binary-encounter-Bethe (BEB) theory on Hartree-Fock orbitals with an ωB97M-V threshold predicts that gaseous CF3CH=CHCF3 (name: (E)-1,1,1,4,4,4-hexafluoro-2-butene) (remark: not checked against measurements) has an electron energy at the peak of the ionisation cross section of 116 eV. binary-encounter-Bethe (BEB) theory on Hartree-Fock orbitals with an ωB97M-V threshold predicts that gaseous dioxane (name: 1,4-dioxane) (remark: not checked against measurements) has an electron energy at the peak of the ionisation cross section of 86 eV. binary-encounter-Bethe (BEB) theory on Hartree-Fock orbitals with an ωB97M-V threshold gives gaseous CH2Ph (name: benzyl radical) (remark: not checked against measurements) an electron energy at the peak of the ionisation cross section of 74 eV.